Calculated properties

DFT (PBE) run on tetragonal In4Ga2Sb3As3 in P-4m2, under uniaxial strain of +2% in the [110] direction finished: calculated band gap Eg = 0.00 eV